tBuOH adsorbed on fluorinated monoclinic HfO2(-111), with 18.3 F per nm², associative (non-dissociative) adsorption at 0.76 nm⁻²
functional: r2SCAN+rVV10
remark: the surface is metastable, as it has a lower form; a bond of the surface opens
shortest O_ads–Hf_surf bond distance: 2.23 angstrom
smallest H-acceptor separation among adsorbate-donated O-H···F hydrogen bonds: 1.59 angstrom
largest C-O bond length change, adsorbed minus free molecule: 0.080 angstrom
largest O-H bond length change, adsorbed minus free molecule: 0.020 angstrom
largest C-C bond length change, adsorbed minus free molecule: -0.010 angstrom